DFT results

Q: What does r2SCAN+rVV10 give for initially bare Cu(110), after adsorbing 22.3 F per nm² (0.72 nm² cell) (remark: a rebuilt layer, which a real surface needn't reach; from a provisional projection)?
A: The initial-state average ICOHP of the back bonds to Cu left unbroken, for surface Cu that gains 1 added F neighbours is -0.83 eV and the average back-bond ICOHP to Cu after surface modification (unbroken bonds, surface Cu with 1 added F) is -0.82 eV.